r2SCAN run on palladium copper tin antimonide (PdCuSnSb) in P3m1 finished: formation enthalpy = -0.24 eV per atom
HSE06@PBE run on K4BrF3 in Pm-3m finished: calculated electronic band gap = 6.85 eV